pristine rhodium (111) substrate, surface Rh atom (bonded to H and 9 Rh; level with the adsorbate-free surface's top heavy atom; one of 4 alike) beside reacted H2S (split into S (on Rh) and 2 × H (on Rh)), coverage 1.01 × 10¹⁴ cm⁻² | r2SCAN+rVV10 (remark: other products may be lower) | bond length d(Rh-H): 1.84 angstrom | smallest bond length d(Rh–Rh): 2.63 angstrom | Rh-Rh bond length (max): 2.74 angstrom
gas-phase ion-pair formation e⁻ + BCl2(NEtMe) → BCl2⁻ + NEtMe⁺ (rearranged) + e⁻ | B2GP-PLYP-D3(BJ)//ωB97X-D3(BJ) (remark: not checked against measurements) | thermodynamic threshold energy at 0 K: 9.27 eV
*Al(Me-amd)I → *AlI + *Me-amd on Al₃Sc(111) (Al/Sc termination), Me-amd: N,N'-dimethylacetamidinate | r2SCAN+rVV10//rev-vdW-DF2 (remark: this method puts whole depositions too far uphill) | ΔE of reaction with adsorbates at infinite separation: 0.11 eV
O-vacancy defect in an a-In-Ga-O film composition of In:Ga = 1:1 (atomic), site-averaged value | DD-PBE0 + transition-state theory with r2SCAN prefactors (remark: a learned potential made the glass; not checked against measurements; in r2SCAN it would probably ionise first at most sites; a larger cell would probably lower r2SCAN's barrier at most sites) | log10 vacancy hopping rate [s⁻¹], lowest-E_a jump, charge 0, 100 °C: -10.7 | log10 vacancy hopping rate [s⁻¹], lowest-E_a jump, charge 0, 250 °C: -3.6 | log10 vacancy hopping rate [s⁻¹], lowest-E_a jump, charge 0, 400 °C: 0.4